At the r2SCAN+U level, cubic Cu3Co4O12 (space group Im-3) shows an average volume of copper atoms by Bader partitioning of 7.8 Å^3, an average volume of cobalt atoms by Bader partitioning of 6.8 Å^3 and an average volume of oxygen atoms by Bader partitioning of 10.1 Å^3. At the r2SCAN level, monoclinic Sr4Pt2Zn3 (space group C2/m) shows a real permittivity ε′ at 633 nm of -7.0 and an imaginary part of the dielectric constant at a wavelength of 633 nm of 11. According to r2SCAN, trigonal Zr3C2 (space group P-3m1) has a NN Zr–C separation of 2.26 angstrom. At the r2SCAN level, tetragonal SrPtCuSb2 (space group P4/nmm) shows a 5p-projected electron count per Sb site in the occupied bands of 3.9 and an occupied Sb 5p band centre relative to EF of -3.51 eV. According to r2SCAN, tetragonal Sc2HfIr5B2 (space group P4/mbm) has a reflectance at a wavelength of 450 nm of 47 %, a reflectance at a wavelength of 550 nm of 47 %, a reflectance at a wavelength of 633 nm of 50 % and a reflectance at a wavelength of 650 nm of 50 %. At the r2SCAN level, orthorhombic LaAu4Al (space group Cmmm) shows an average volume of lanthanum atoms by Bader partitioning of 22.1 Å^3, an average volume of gold atoms by Bader partitioning of 23.0 Å^3 and an average volume of aluminum atoms by Bader partitioning of 8.3 Å^3. At the r2SCAN level, Ti2Fe2CoIrGa2 (space group P-4m2) shows a volume of 12.6 Å³ per atom. At the r2SCAN level, monoclinic V4Cr2Ga3N3 (space group C2/c) shows a μ_Cr of 2.28 Bohr magnetons.